| Formula | Symmetry | Theory | Formation energy [eV/atom] |
|---|---|---|---|
| tetragonal Al<sub>4</sub>Co<sub>6</sub>NbTa | I4/mmm | DFT-HSE06 | -0.25 |
| tetragonal AgGaPd<sub>2</sub> | I4/mmm | r2SCAN-L | -0.37 |
| tetragonal As<sub>4</sub>Ga<sub>2</sub>HgSn | I-42m | PET-MAD-S 1.6 (machine-learned potential) | -0.23 |
| orthorhombic Br<sub>4</sub>GeNa<sub>2</sub> | Cmmm | TM | -1.32 |